r2SCAN-L run on Li9Mg2CoO3 (P-3m1) finished: magnetic moment per atom = 0.05 μB per atom
hybrid DFT (HSE06) run on Y4Co4InGa (C2) finished: magnetic moment per atom = 0.57 μB per atom
DFT-PBEsol run on PaCl4 (protactinium(IV) chloride) (I4_1/amd) finished: magnetic moment per atom = 0.20 μB per atom
LDA+U run on Mg2MnI6 (P-31m), sheet, 2 layers finished: magnetic moment per atom = 0.56 μB per atom
DFT-PBEsol run on MnRe5Cd2Ge4 (Cmmm) (remark: not the ground state) finished: magnetic moment per atom = 0.24 μB per atom
hybrid DFT (HSE06) run on MnSi2 (manganese disilicide) (I4/mmm), (001) slab, 14.6 Å film finished: magnetic moment per atom = 0.59 μB per atom
rVV10 run on MnTe2 (manganese ditelluride) (P-3m1), sheet, 3 layers finished: magnetic moment per atom = 1.01 μB per atom
hybrid DFT (HSE06) run on PtNi2Cu5 (I4/mmm), (100) slab, 3.6 Å film finished: magnetic moment per atom = 0.25 μB per atom